First-principles data

Q: What does r²SCAN give for an O atom (of a hydroxyl; neighbours Zn at 1.99 Å (which has 5 O), Zn at 2.00 Å (4 O), In at 2.24 Å (7 O); H at 0.984 Å; 0.98 Å from the defect) at interstitial H (charge -1; as a hydroxyl; nearest metals Ga at 2.4 Å, Zn at 2.5 Å, Zn at 2.6 Å, In at 2.7 Å and In at 2.8 Å) in melt-quenched amorphous InGaZnO4 (quench rate 3 K/ps) (remark: not checked against measurements; a learned potential made the glass; metals trap two of the electrons, and in HSE06 such forms are almost never as stable as charge +1; includes a lasting rearrangement of the glass; without the cell's charged background, about 0.2 eV higher per unit of positive charge; with the core hole its sign may differ)?
A: The initial-state O 1s binding-energy shift (relative to its element's mean in the defect-free film) is 0.53 eV and the initial-state O 1s binding-energy shift (relative to the same atom without the defect) is 0.23 eV.